First-principles data

According to PBE, FeBe5 (space group F-43m, No. 216) (without spin polarization) has a ΔEf of -0.07 eV/atom.

According to r2SCAN+rVV10, Cs6Fe2O5 (space group Cm) has a ΔEf of -1.47 eV/atom.

At the r2SCAN level, YPt2Si2 (space group I4/mmm, No. 139) (without spin polarization) shows a ΔEf of -1.07 eV/atom.

At the optB86b-vdW level, BaSb2 (space group P21/m, No. 11) shows a ΔEf of -0.79 eV/atom.

At the r2SCAN+D4 level, LiOH·2H2O (space group Pm, No. 6) shows a ΔEf of -1.24 eV/atom.

At the PBE level, LaRhZn (space group Pnma, No. 62) shows a ΔEf of -0.66 eV/atom.

According to r2SCAN+rVV10, Na2Sn3O7 (space group C2/m, No. 12) has a ΔEf of -1.86 eV/atom.

At the r2SCAN level, HgTl2Te (space group I4/mcm, No. 140) (without spin polarization) shows a ΔEf of -0.22 eV/atom.

According to PBE, Sm3Rh (space group Pnma) has a ΔEf of -0.45 eV/atom.

At the r2SCAN+U+rVV10 level, LiMnRuBr6 (space group P312, No. 149) shows a ΔEf of -0.90 eV/atom.

According to r2SCAN+U, MnZrO3 (space group R3c, No. 161) has a ΔEf of -3.06 eV/atom.

According to HSE06, Al2V3Mo7O18 (space group P1, No. 1) has a ΔEf of -2.17 eV/atom.

At the r2SCAN level, RbFeHfF7 (space group Amm2, No. 38) shows a ΔEf of -3.35 eV/atom.

At the r2SCAN+rVV10 level, RbTbS2 (space group R-3m, No. 166) shows a ΔEf of -2.18 eV/atom.

According to r2SCAN+D4, ScNbI6 (space group P2/m, No. 10) has a ΔEf of -1.01 eV/atom.

At the r2SCAN+D4 level, CuSe2Br (space group P21/c, No. 14) shows a ΔEf of -0.24 eV/atom.

According to r2SCAN, KSrIr4Ge4 (space group P4/mmm, No. 123) has a ΔEf of -0.55 eV/atom.

At the PBE level, K3SbS3 (potassium thioantimonite) (space group R3c, No. 161) shows a ΔEf of -0.98 eV/atom.

Experiment gives HfN (Fm-3m) a formation enthalpy of -374 kJ/mol, or -1.94 eV/atom (298 K). According to PBE, rock-salt hafnium nitride (space group Fm-3m, No. 225) has a ΔEf of -1.66 eV/atom.

According to PBE, Fe2BeB2 (space group P4/mbm, No. 127) has a ΔEf of -0.42 eV/atom.

Experiment gives Mn2O3 (cubic, Ia-3) a formation enthalpy of -959 kJ/mol. According to r2SCAN, Mn2O3 (manganese(III) oxide) (space group Im-3, No. 204) has a ΔEf of -2.01 eV/atom.

At the rev-vdW-DF2 level, Zn(OCN)2 (space group C2/m, No. 12) shows a ΔEf of -0.58 eV/atom.

According to r2SCAN+U, MnFeO2(OH)2 (space group Cc, No. 9) has a ΔEf of -1.57 eV/atom.

According to r2SCAN, LuCo4B (space group P6/mmm) (no spin) has a ΔEf of -0.10 eV/atom.